{"compound": "DyPaO₄", "space_group": "Fd3̄m", "method": "r²SCAN", "modulus of rigidity (G) [GPa]": 97, "E-modulus [GPa]": 251}
{"compound": "CuNb₃O₈", "space_group": "P2₁/m", "method": "r2SCAN+U+rVV10", "modulus of rigidity (G) [GPa]": 20, "E-modulus [GPa]": 50}
{"compound": "Ta₃Ru", "space_group": "Immm", "method": "r²SCAN", "modulus of rigidity (G) [GPa]": 95, "E-modulus [GPa]": 251}
{"compound": "Hf₇N", "space_group": "P6₃/mmc", "method": "r²SCAN", "modulus of rigidity (G) [GPa]": 68, "E-modulus [GPa]": 173}